{"compound": "dimer-reconstructed Si(100)-(2×1) surface with each dimer atom capped by one H", "system": "etch step H2O2(g) → H2O (near the surface, with no covalent bond to it) + O (on its neighbour Si and the site's own Si), with the surface's Si-Si (the named bond) parted (the first reaction of H2O2 near the Si-Si back bond of (*Si)2SiF2; once the site has reacted with 1 HF), 1.18 nm² surface cell", "method": "HSE06-D3(BJ)//r²SCAN+rVV10 with a CCSD(T) cluster correction", "remark": "not checked against measurements", "E_ads of the reactant prior to reaction (more negative = stronger binding) [eV]": -0.29, "energy change from the separated reactants to the product [eV]": -5.75}
{"compound": "α-cristobalite SiO2(101) with 4.9 single silanols per nm²", "system": "etch step (*CH2)2(*O)SiF + HCl(g) → (*CH2)2SiClF + *OH (HCl breaking the Si-O back bond; CH2 in place of two of the site's O neighbours), 1.63 nm² cell", "method": "RPBE//r²SCAN+rVV10", "remark": "not checked against measurements", "E_ads = E(surface + reactant) − E(surface) − E(reactant) [eV]": -0.16, "E_rxn (product minus isolated reactants) [eV]": 0.86}